{"compound": "NiZnSb", "space_group": "F-43m", "system": "+0.5% uniaxial strain along [111]", "method": "rev-vdW-DF2", "electronic density of states near the Fermi level (within about 0.2 eV) [states/eV per atom]": 0.368, "average Fermi velocity [10⁵ m/s]": 8.592}